Compound; Space group; Case; Method; Remark; Surface energy [J/m2]
(111)-oriented antifluorite Na2S surface; Fm-3m; film thickness 3.8 Å; LAK; doubtful: it includes the strain energy of another functional's geometry; 0.3